We ran HSE06+SOC on an In0.875Al0.125As0.75Sb0.25/InAs heterostructure, (001) orientation, at the in-plane lattice constant of InAs and found that its electron barrier from the first layer into the second is -0.209 eV, its hole barrier from the first layer into the second is 0.232 eV, its calculated first layer's gap is 0.277 eV and its calculated second layer's gap is 0.300 eV.
When In0.8125Ga0.1875As0.875P0.125/GaAs0.75P0.25 on AlP0.5625Sb0.4375(001) is calculated with HSE06+SOC, the electron barrier from the first layer into the second is 0.529 eV, the hole barrier from the first layer into the second is 0.0860 eV, the calculated first layer's gap is 0.559 eV and the calculated second layer's gap is 1.17 eV.
When a Ga0.4375Al0.5625P/Ga0.5625Al0.4375P heterostructure, (001) orientation, at the in-plane lattice constant of GaP is calculated with HSE06+SOC, the electron barrier from the first layer into the second is 0.0786 eV, the hole barrier from the first layer into the second is -0.0740 eV, the calculated first layer's gap is 2.21 eV and the calculated second layer's gap is 2.22 eV.
When a GaSb/In0.375Ga0.625As0.5Sb0.5 heterostructure, (001) orientation, at the in-plane lattice constant of GaSb is calculated with HSE06+SOC, the electron barrier from the first layer into the second is -0.515 eV, the hole barrier from the first layer into the second is 0.179 eV, the calculated first layer's gap is 0.589 eV and the calculated second layer's gap is 0.253 eV.